Formula  Symmetry  System  Functional  Result
LuScSi  I4/mmm  -3% biaxial strain in the (001) plane, other dimensions held  CHGNet 0.3.0 (machine-learned potential)  energy relative to the unstrained structure 20.66 meV/atom; avg. in-plane stress (+ = tension) -5.367 GPa
TiNbMo5  #42  ε_[010] = +1%, uniaxial  MACE-MPA-0 (machine-learned potential)  energy relative to the unstrained structure 1.062 meV/atom; applied uniaxial stress (σ > 0 for tension) 2.112 GPa
Ni3Sn  P63/mmc  -1% uniaxial strain along [0001]  DFT-r2SCAN  energy relative to the unstrained structure 1.070 meV/atom; applied uniaxial stress (σ > 0 for tension) -2.652 GPa
lanthanum fluoroselenide  #194  +1% (0001) biaxial strain  PET-OMat-S (machine-learned potential)  energy relative to the unstrained structure 2.359 meV/atom; avg. in-plane stress (+ = tension) 1.712 GPa